Formula; Space group; Method; m*_DOS (electrons) [m_0]; Effective conduction band density of states (300 K) [cm^-3]; Spacing of the two lowest conduction bands in the spin channel of the CBM [eV]; Hole DOS mass m_dh [m_0]; Effective density of states in the valence band at 300 K [cm^-3]; Valence-band separation E_v1 − E_v2 within the VBM spin channel [eV]
LiCoRhF6; P42nm; r2SCAN+U; 4.8; 2.6e+20; 0.00; 28; 3.7e+21; 0.00